{"compound": "clean molybdenum (110) surface", "system": "reaction Mo(MeCp)(CO)2(NO) → Mo(MeCp)(CO)2* + NO* (Mo(MeCp)(CO)2(NO) = dicarbonyl(methylcyclopentadienyl)(nitrosyl)molybdenum), simulation cell cross-section 1.12 nm²", "method": "optB88-vdW//r²SCAN+rVV10", "remark": "not checked against measurements", "energy of the adsorbed products relative to the separated reactants, with surface annealing [eV]": -4.68}
{"compound": "diamond cubic Si", "space_group": "#227", "system": "pair made of a substitutional Pt impurity and an O interstitial (Pt(Si)–O(i)), charge -1, spin 1/2, about Cs symmetry, nucleus: Si with 4 Si at 2.36 to 2.37 Å, 5.92 Å from the atom with the most spin, mean of 2 alike", "method": "DD-PBE0 on HSE06 geometries", "remark": "sensitive to the k-mesh", "spin-up minus spin-down electron count in the atom's Voronoi cell [electrons]": 0.034}
{"compound": "rutile TiO2", "space_group": "P42/mnm", "system": "F on O's site, charge 0, spin 1/2, about Cs symmetry, nucleus: Ti with 6 O at 1.88 to 2.01 Å, 2.84 Å from the atom with the most spin", "method": "r²SCAN on HSE06 geometries", "remark": "hardly checked against measurements for such a metal; much of the isotropic part may be the PAW potential's error; the orbital term is left out, and may be large; in a test radical the isotropic part was over 25% off the all-electron value", "A_iso(⁴⁷Ti) [MHz]": 1.72}
{"compound": "the reaction Ru(PhEt)(chd)* → Ru(PhEt)* + chd* on Ru(0001) precovered with 10.1 H per nm²", "system": "1.59 nm² cell, PhEt: ethylbenzene, chd: 1,3-cyclohexadiene", "method": "harmonic transition-state theory on RPBE//rev-vdW-DF2", "remark": "the search may have missed a lower arrangement of the layer; only an estimate, as no saddle converged; may be too fast, as any rise to the separated fragments isn't counted", "log10(sr) at 300 °C, with sr the reactive sticking coefficient without blocking by the layer": -35.8}
{"compound": "the gas-phase dissociative ionization e⁻ + Ru(CO)4(SMe2) → Ru(CO)4⁺ + Me2S + 2 e⁻", "method": "PBE0-D3(BJ)//ωB97X-D3(BJ)", "remark": "not checked against measurements", "thermochemical reaction threshold ΔE(0 K) [eV]": 8.62}
{"compound": "amorphous InGaZnO4 of low density (5.24 g/cm³)", "system": "Ga atom (bonded to 4 O at 1.82 to 1.85 Å), defect-free, quenched sample 2", "method": "HSE06 on r²SCAN geometries", "remark": "such values missed their lab check; a learned potential made the glass", "⁷¹Ga NMR quadrupolar coupling parameter C_Q [MHz]": -6.4}
{"compound": "first intermediate in the aqueous cleavage of the Ge-Ge bond of GeH(OH)2-GeH3 (a cluster model of germanium) by F⁻", "system": "3 further explicit waters, etchant at 1 mol/L, associative path; at this point: adduct", "method": "B3LYP-D4/C-PCM", "germanium–germanium separation along the bond to the leaving group [angstrom]": 2.432, "Ge–F bond distance (new bond) [angstrom]": 2.086, "∠(new bond, bond to LG) [degrees]": 87}
{"compound": "amorphous Ga2O3", "system": "O atom (bonded to 3 Ga; 3.90 Å from the defect) at interstitial H (charge -1; as a hydroxyl; nearest metals Ga at 2.4 Å, Ga at 2.6 Å, Ga at 2.7 Å, Ga at 2.8 Å and Ga at 2.9 Å)", "method": "LAK on r²SCAN geometries", "remark": "such values missed their lab check; a learned potential made the glass; metals trap two of the electrons, and in HSE06 such forms are almost never as stable as charge +1; includes a lasting rearrangement of the glass", "¹⁷O NMR quadrupolar coupling parameter C_Q [MHz]": 4.72}